Computed values

Re replacing Co in L12 TaCo3 (1 in 24) was studied in MS-B86bl (remark: doubtful: it includes the strain energy of another functional's geometry), where its substitutional energy equals 1.01 eV.
In substituting for Pd in TiPt9Pd2 (space group P4/mmm) (1 in 4) was studied in PET-MAD-S 1.6 (machine-learned potential), where its substitutional energy equals -1.57 eV.